r2SCAN ΔSCF on HSE06 geometries run on a-HfO2/a-In2O3 stack, added N atom (bonded to 2 In at 2.05 to 2.08 Å and 2 Hf at 2.08 to 2.16 Å; 0.2 Å into the amorphous In2O3 from the interface) at an O vacancy with 2 N in place of 2 O beside it (charge +5; spin moment 1 μB; 0.7 Å into the amorphous In2O3 from the interface) in a stack (remark: atoms' shifts narrowly missed their lab check; one small model of the interface; the mean of any spin-split line; includes a wider rearrangement of the stack; an unsure alignment; atoms move off their sites; the defect has rebonded away from its first site) finished: N 1s BE vs. amorphous In2O3 VBM (calibrated to one measured line) = 394.17 eV
RPBE on rescaled rev-vdW-DF2 geometries run on Sc substituting for one Si atom at a depth of 4.5 Å in Mo/Si-terminated tetragonal MoSi2(110) (remark: the same calculation in rev-vdW-DF2 missed its lab check on pure metals) finished: ΔE_sub (Sc from Sc(s), Si to Si(s)) = 1.25 eV
r2SCAN+rVV10 run on wurtzite-type Al0.67Sc0.33N(0001) capacitor with Ti-terminated TiN(111) electrodes at zero bias, 8 cation planes thick, ordered alloy with zigzag chains of the rarer cation, rock-salt TiN strained to fit the film, abrupt single-domain model, polarized from bottom to top, with one added N atom in the layer of cation plane 5 from the bottom, one per 55 Å², neutral cell, planes counted from the interface that the polarization points away from (remark: not checked against measurements; the electrode is strained by up to 5.6%) finished: layer-resolved defect-induced band shift vs. E_F (cation layer 1) = 0.07 eV, layer-resolved defect-induced band shift vs. E_F (cation layer 2) = 0.32 eV, layer-resolved defect-induced band shift vs. E_F (cation layer 3) = 0.52 eV, layer-resolved defect-induced band shift vs. E_F (cation layer 4) = 0.64 eV, layer-resolved defect-induced band shift vs. E_F (cation layer 5) = 0.83 eV, layer-resolved defect-induced band shift vs. E_F (cation layer 6) = 0.48 eV
r²SCAN run on amorphous Ga2O3 (a-Ga2O3), O atom (of a hydroxyl; neighbours Ga at 1.87 Å (which has 4 O), Ga at 1.98 Å (5 O); H at 0.983 Å; 0.98 Å from the defect) at interstitial H (charge +1; as a hydroxyl; nearest metals Ga at 2.4 Å, Ga at 2.5 Å, Ga at 2.8 Å, Ga at 3.0 Å and Ga at 3.1 Å) (remark: not checked against measurements; a learned potential made the glass; includes a lasting rearrangement of the glass; without the cell's charged background, about 0.2 eV higher per unit of positive charge; with the core hole its sign may differ) finished: initial-state chemical shift of the O 1s binding energy from its mean in the defect-free film = 0.55 eV, change in the atom's initial-state O 1s binding energy on introducing the defect = 0.10 eV
HSE06//r2SCAN+rVV10 run on fluorinated anatase TiO2(101), with 5.2 terminal F and 5.2 bridging F per nm², after adsorbing 3.4 HF per nm², removal of one surface atom as TiF4(g), 1.16 nm² cell (remark: not checked against measurements; a rebuilt layer, which a real surface needn't reach; an upper bound) finished: minimum removal energy over the sites sampled, any ligands coming from the surface = 2.09 eV
r2SCAN+rVV10 run on bulk PbF2 [Fm-3m], etch reaction PbF2(s) + 2 C2H6(g) → Pb(C2H5)2(g) + 2 HF(g) finished: overall reaction energy, normalised to the number of atoms removed = 5.78 eV
r2SCAN ΔSCF on r2SCAN+rVV10 geometries run on (0001) face of beta-Si3N4 bearing 6.0 OH and 6.0 NH species per square nanometre, N atom (in C8H25N4Ti; bonded to H, 2 C and Ti; donating an H bond to O) of reacted Ti(NMe2)4 (turned into C8H25N4Ti (with H from the slab, on O)), adsorption density 0.67 nm⁻² (remark: not checked against measurements; the surface is metastable, as it has a lower form; other products may be lower) finished: N 1s XPS chemical shift vs. N bonded to 2 C and Ti in gas-phase Ti[N(CH3)2]4 = 2.78 eV, initial-state part of the N 1s shift (relative to N bonded to 2 C and Ti in gaseous Ti(NMe2)4) = 2.95 eV, final-state (screening) part of the N 1s shift (relative to N bonded to 2 C and Ti in gaseous Ti(NMe2)4) = -0.17 eV
finite-field PBEsol run on low-cristobalite SiO2(101) (single-silanol coverage: 4.9 nm⁻²), those unreacted O-H bonds that were held in place (5 per cell) around the step O-H* + Ir(EtCp)(cod) → O-Ir(cod)* + EtCpH (cod = 1,5-cyclooctadiene), 1.6 nm² surface cell (remark: not checked against measurements; another conformer than in r2SCAN+rVV10; the product may have lower forms; each bond is taken as a local mode) finished: combined infrared band strength of their stretches following the step, for polarisation normal to the surface = 25 km/mol
ωB97M-V/SMD//B3LYP-D4 with no outer waters run on the aqueous equilibrium [Hf(OH)4(H2O)2] + C3H7NO3 ⇌ [Hf(C3H6NO3)(OH)3(H2O)] + 2 H2O, ligand, in any protonation state: L-serinate (remark: not checked against measurements, and ωB97M-V/SMD's mean absolute error on binding constants is 9.3 log units) finished: decimal logarithm of the equilibrium constant K at 25 °C = 3.8, ΔG°_rxn(25 °C) = -21.8 kJ mol⁻¹
r2SCAN+rVV10//rev-vdW-DF2 run on reaction Cu(hfac)(cod)* → Cu(hfac)* + cod* on Al-terminated θ-CuAl2(001) precovered with 13.7 H per nm², 1.83 nm² cell, cod: 1,5-cyclooctadiene, hfac: hexafluoroacetylacetonate (remark: the same calculation in rev-vdW-DF2 missed its lab check on clean surfaces' barriers; the barrier may be too high, as the path starts above the reactants' lowest state; the surface itself rearranges; the layer rearranges into a higher form than its reference, and a lower one may exist; may include a further rebuilding of the surface; the path may rise further; any barrier to entering the layer is left out; only an estimate, as no saddle converged; further bonds break past the saddle) finished: transition-state energy relative to the gas-phase reactant = -2.18 eV
HSE06 run on 2H-tungsten diselenide, strontium-for-tungsten substitution (remark: this charge state isn't settled) finished: nearest-neighbor Sr-Se distance (charge state -3) = 2.76 Å, off-center displacement of Sr (charge state -3) = 0.01 Å
r2SCAN molecular dynamics run on aminated monoclinic HfO2(001), with 3.8 bridging NH2 and 3.8 bridging OH per nm², then modified (added HCl: 5.7 per nm²), recoil ejection of Cl from the surface, kick along the outward normal to the Cl atom, which has no covalent bonds to the surface and lies 0.08 Å below the highest atom, 1.06 nm² cell at 0 K, one trajectory after a recoil of 1.248 eV, the departing fragment being the kicked atoms with any ligands that hung on them, less any that have broken away (remark: may be off, as the trajectory didn't conserve energy well) finished: sum of the atomic-sphere magnetic moments of the departing fragment at 221.8 fs = 0.00 μB
r²SCAN run on MoC [P-6m2], Ir on Mo's site (remark: not checked against measurements) finished: defect formation energy of dissolved Ir, chemical potentials fixed by bulk Ir and bulk Mo = 1.54 eV
r²SCAN run on amorphous In2O3, O atom (bonded to 3 In; to 4 In without the defect; 2.51 Å from the defect) at an O vacancy holding two H (charge +2; as one H on metal and a hydroxyl; the missing O was bonded to 4 In; nearest metals In at 2.0 Å, In at 2.3 Å, In at 2.4 Å, In at 2.9 Å and In at 4.0 Å) (remark: not checked against measurements; a learned potential made the glass; without the cell's charged background, about 0.2 eV higher per unit of positive charge; with the core hole its sign may differ) finished: initial-state chemical shift of the O 1s binding energy from its mean in the defect-free film = 0.19 eV, change in the atom's initial-state O 1s binding energy on introducing the defect = -0.10 eV
PBEsol ΔSCF on r2SCAN+rVV10 geometries run on bare AlN(10-10), surface N atom (bonded to 3 Al, and to Si of the adsorbate; 0.2 Å above the adsorbate-free surface's top heavy atom) beside the adsorbed product of the step Si2Cl6 → SiCl3* + SiCl3* (SiCl3 = trichlorosilyl), coverage 1.08 per nm² (remark: its lab check passed, but had no case like this; the product may have lower forms) finished: binding energy E_b of the nitrogen 1s level with respect to the vacuum level of the surface without adsorbates (calibrated to one measured line) = 402.80 eV, N 1s CLS relative to the substrate component = 1.45 eV
PBEsol on rescaled r2SCAN geometries run on Cu (copper) [Fm-3m], substitutional Mo-Mo pair on Cu sites, 108 atoms in the defect-free supercell (remark: the same calculation in r2SCAN missed its lab check on indium's pairs in Cu and Ag; the interaction reaches far, so further shells and periodic images may matter) finished: binding energy E_b in the most energetically favorable arrangement identified (positive values indicate attraction) = 1.091 eV
DD-PBE0 on HSE06 geometries run on monoclinic zirconium dioxide, germanium-for-zirconium substitution complexed with a magnesium-for-zirconium substitution, charge -1, spin 1/2, about C1 symmetry, nucleus: Zr with 7 O at 2.09 to 2.21 Å, 3.12 Å from the atom with the most spin (remark: this charge is never the stable one) finished: quadrupolar coupling constant of ⁹¹Zr = -22.7 MHz, Voronoi spin population of the atom = -0.005 electrons
HSE06 run on interstitial carbon close to the interface of nitridated SiO2 on the polar faces of 4H-SiC, 0.4 Å into the 4H-SiC from interface 1, the Si face, (0001), of 4H-SiC against nitrided SiO2, bonded to 4 Si at charge +2, bonded to 4 Si at charge -2 (remark: one site in one model; the defect moves or rebonds away from this site; this method missed its lab check) finished: vertical +1 → 0 trap level referenced to the VBM of 4H-SiC = 1.93 eV, reorganization energy in the final charge state, q = +1 → 0 = 0.59 eV, vertical 0 → +1 trap level referenced to the VBM of 4H-SiC = 0.67 eV, reorganization energy in the final charge state, q = 0 → +1 = 0.66 eV, ΔQ = (Σ m_i ΔR_i²)^½ between charge states +1 and 0 = 1.8 amu^½ Å
ωB97M-V without VV10//ωB97X-D3(BJ) run on gaseous CoH(iPr-amd), name: (N,N'-diisopropylacetamidinato)hydridocobalt (remark: not checked against measurements) finished: electronic contribution to the mean static polarizability = 21.9 Å^3
PBEsol + Landauer transport run on Sn substituting for Ti at the (131) twin boundary in C54 TiSi2, 1.37 solute atoms per nm², with a the shortest axis and c the longest (remark: the same calculation in r2SCAN missed its lab check on pure metals' clean boundaries; may not be converged) finished: change in specific resistance relative to the clean grain boundary = 0.070 fΩ m², RA product = 1.99 fΩ m², average electron reflection coefficient = 55.4 %, Landauer conductance per unit cross-sectional area = 0.2781 ×10¹⁵ S/m²
collision-limit rate theory on PBE0-D3(BJ)//ωB97X-D3(BJ) run on gas-phase protolysis ScCp2Cl + CH3CH2OH → Sc(CH3CH2O)Cp2 + HCl (remark: the same calculation in ωB97M-V missed its lab check on rates; no saddle was found, and the real rate may be far lower) finished: upper bound on log10(k_∞/cm³ molecule⁻¹ s⁻¹) at 100 °C = -18.9, upper bound on log10(k_∞/cm³ molecule⁻¹ s⁻¹) at 200 °C = -17.3, upper bound on log10(k_∞/cm³ molecule⁻¹ s⁻¹) at 300 °C = -16.2, upper bound on log10(k_∞/cm³ molecule⁻¹ s⁻¹) at 400 °C = -15.4
r²SCAN run on ZrC (zirconium monocarbide) [Fm-3m], vacancy-mediated tin diffusion, on the C sublattice, in a pair with one C vacancy (remark: not checked against measurements) finished: impurity–vacancy binding energy (positive if attractive) = 0.18 eV
rev-vdW-DF2 run on surface reaction RuCl2(CO)3(a) → RuCl2(CO)2(a) + CO(a) on Al-terminated RuAl(100) with H preadsorbed at 13.0 atoms nm⁻², supercell area of 1.07 nm² (remark: this method missed its lab check on clean surfaces' barriers; the barrier may be too high, as the path starts above the reactants' lowest state; the layer rearranges into a higher form than its reference, and a lower one may exist; any barrier to entering the layer is left out) finished: transition-state energy relative to the gas-phase reactant = -4.08 eV
PBE0-D3(BJ) on r2SCAN+rVV10 geometries run on non-crystalline Hf2Si2O5N2, reaction Si-O + HCl → Si-Cl + H-O of one molecule with one Si-O bond, for one 1.61 Å Si–O bond selected for low transition-state energy, attacked Si coordinated by 3 O and 1 N, leaving O by 2 Si, Si–O–Si angle 176° (remark: the same calculation in r2SCAN+rVV10 missed its lab check on reaction energies; a learned potential made the glass; the search is unsure in glasses with a metal; the attacked bond doesn't fully break) finished: energy change on reaction, starting from the free gas and the gas-free glass (negative when favoured) = 0.22 eV
binary-encounter-Bethe (BEB) theory on G0W0 levels//ωB97X-D3(BJ) run on gaseous Ga(SiMe3)Cl2, name: dichloro(trimethylsilyl)gallium (remark: not checked against measurements) finished: total electron ionization cross section at 70 eV = 22.6 Å², total electron ionization cross section at 100 eV = 21.6 Å², total electron ionization cross section at 200 eV = 16.9 Å², total electron ionization cross section at 500 eV = 9.97 Å², total electron ionization cross section at 1000 eV = 6.10 Å²
LAK on r2SCAN geometries run on amorphous Ga-Zn oxide (Ga:Zn = 1:2), O atom (bonded to 4 Zn; 2.56 Å from the defect) at an O vacancy holding two H (charge +2; as one H on metal and a hydroxyl; the missing O was bonded to 4 Zn; nearest metals Zn at 1.8 Å, Zn at 1.9 Å, Zn at 2.1 Å, Zn at 2.4 Å and Zn at 3.4 Å) (remark: such values missed their lab check; a learned potential made the glass; the sign means little, as η is near 1) finished: nuclear quadrupole coupling constant C_Q of ¹⁷O = 1.92 MHz
HSE06 on r2SCAN geometries run on amorphous Ga-Zn mixed oxide with a molar Ga-to-Zn ratio of 2:1, Zn atom (bonded to 4 O; 2.44 Å from the defect) at interstitial H (charge +1; as a hydroxyl; nearest metals Zn at 2.4 Å, Zn at 2.5 Å, Ga at 2.6 Å, Zn at 2.7 Å and Ga at 3.0 Å) (remark: such values missed their lab check; a learned potential made the glass; includes a lasting rearrangement of the glass) finished: C_Q(⁶⁷Zn) = 23.6 MHz
HSE06 run on zinc-blende SiGe, palladium-for-silicon substitution, an ordered alloy, charge -1, spin 1/2, about C1 symmetry, nucleus: Ge with 3 Si at 2.36 to 2.40 Å and 1 Pd at 2.39 Å, 2.39 Å from the atom with the most spin (remark: not the lowest state that a search found; the ground state is unsure; sensitive to the k-mesh; rough, as it's sensitive to the k-mesh; the isotropic part lacks core polarization) finished: smallest-magnitude principal value of the ⁷³Ge hyperfine tensor = -23.9 MHz, ⁷³Ge A-tensor principal component (second largest in magnitude) = -24.4 MHz, largest-magnitude principal value of the ⁷³Ge hyperfine tensor = -37.7 MHz
r²SCAN run on excess helium atom in a-Ti35Al15N50, mean across supercells (remark: not checked against measurements; the glass itself settled at a site, which makes this unsure; a most stable site has a host atom moved to another place, and a lower one may have been missed; a learned potential made the glass) finished: zero-point correction to the solution energy at the most stable site (from He gas) = 0.07 eV
PBEsol run on Ta (tantalum metal) [Im-3m], tungsten replacing tantalum at the 71-degree mixed (1/2)⟨111⟩ dislocation, 1/2⟨111⟩(110) slip system, dislocation line along ⟨111⟩, one defect every 8.5 Å along the dislocation (remark: the same calculation in r2SCAN missed its lab check) finished: binding energy to the dislocation (positive = attractive) = 0.06 eV
r2SCAN+rVV10 run on clean GaAs(110) surface after uptake of 2.2 O atoms/nm², 1.35 nm² supercell (remark: a rebuilt layer, which a real surface needn't reach; this method missed its lab check on level shifts) finished: E_vac(modified) − E_vac(unmodified), each relative to the potential deep in the slab = -0.14 eV
RPBE//rev-vdW-DF2 run on the reaction ZrCp2Cl2* + AlH2* → ZrCp2Cl* + AlH2Cl* on Al-terminated D023-ZrAl3(110) (remark: the path may rise further; only an estimate, as no saddle converged) finished: ΔE‡ from the separately adsorbed reactants = 0.26 eV